Simulation summary

MgHN [Ama2], (110) surface, 3.5 Å film | PET-OMat-S+D3(BJ) (machine-learned potential) | surface energy σ: 1.19 J m-2
TaTi<sub>2</sub>Mo<sub>5</sub> [P4<sub>2</sub>/mmc, #131] | r2SCAN meta-GGA | density of states within about 0.4 eV of the Fermi energy: 1.001 states/eV per atom
SrCa<sub>2</sub>N<sub>2</sub> [P-3m1, #164], (11-20) surface plane, 11.8 Å thick | mBEEF | CBM depth below vacuum: 2.06 eV
CuClI [C2/m, #12] | PBEsol+D3(BJ) | density of states within about 0.2 eV of the Fermi energy: 0.506 states/eV per atom
AgZnIn [P3m1, #156], neutral indium antisite on the zinc site, 27-atom simulation cell | r2SCAN meta-GGA | average outward movement of the atoms coordinating the defect site: 0.090 angstrom | maximum displacement of a host atom from its unrelaxed position: 0.229 angstrom
Cs2Ca2H2ClF3 [Fmmm] | DFT (PBEsol) | B<sub>0</sub>: 36 GPa
WNiP [P31m, #157], substitutional arsenic on the phosphorus site (3-fold site), substituted fraction x = 1/9 | WC | density of states within about 0.4 eV of the Fermi energy: 0.596 states/eV per atom
SrTiN<sub>2</sub>, film, in (100) orientation,, about 10 Å thick, with germanium in place of the outermost titanium | r2SCAN meta-GGA | CBM depth below vacuum: 2.95 eV
TaVSi [P4/nmm], (100) surface, 8.8 Å film | DFT (PBEsol) | calculated band-gap energy: 0.00 eV
BaLa<sub>3</sub> [R-3m, #166], (10-10) surface plane, 10.8 Å thick | r2SCAN meta-GGA | electron work function: 2.61 eV
TiSn<sub>4</sub>Se<sub>10</sub>, two-dimensional crystal | r2SCAN meta-GGA | valence band maximum below the vacuum level: 6.09 eV
Sc<sub>4</sub>RuPd<sub>3</sub> [P4/mmm, #123], (1 1 0) surface plane, 6.8 Å thick | r2SCAN meta-GGA | surface energy σ: 1.57 J m-2